DFT results

| Compound | Case | Theory | H-N distance (forming bond) [Å] | BO_Mayer(H–N) of the forming bond |
|---|---|---|---|---|
| transition state of the gas-phase protolysis Zr(N(CH3)2)4 + N2H4 → Zr(N(CH3)2)3(NH2NH) + HN(CH3)2 | singlet path | ωB97X-D3(BJ) | 1.36 | 0.38 |